Computed values

Q: What does PBEsol give for the (010) face of CNTi2 (space group C2/m) (film thickness 6.0 Å)?
A: The E_vac − EF is 3.8 eV.